Computed values

According to RPBE//rev-vdW-DF2, the reaction MoCp(CO)2(NO)* + O* → Mo(cyclo[CCHCHCHCH])(CO)2(NO)* + OH* on Mo(321) (remark: this method puts whole depositions too far uphill) has a reaction energy (each species adsorbed separately) of 0.27 eV.
At the optB88-vdW//rev-vdW-DF2 level, *CNH → *CN + *H on Al3Ti(110) (Al-terminated) (remark: not checked against measurements) shows a reaction energy (each species adsorbed separately) of -0.14 eV.
According to rev-vdW-DF2//r²SCAN+rVV10, the reaction O-H* + Hf(NMe2)4 → O-Hf(NMe2)3* + HNMe2 (Hf(NMe2)4 = tetrakis(dimethylamido)hafnium) at a full inhibitor layer of butanethiol (bound by BuSH → C4H9S* + H*; 0.7 per nm²) on dehydrated surface of amorphous SiO2 bearing strained, exposed Si centers and 1.4 free OH groups per square nanometer (1.45 nm² supercell) (remark: not checked against measurements; one patch of a glass that a learned potential made; the slab has a lower form) has a reaction energy (from the separated reactants to the adsorbed products) of -2.02 eV and a reaction energy (from the separated reactants to the separated products) of -1.47 eV.
According to RPBE//rev-vdW-DF2, *Al(N(CH3)2)3Cl → *Al(N(CH3)2)2Cl + *N(CH3)2 on Al3Sc(111) (Al/Sc termination) (remark: this method puts whole depositions too far uphill) has a reaction energy (each species adsorbed separately) of -0.30 eV.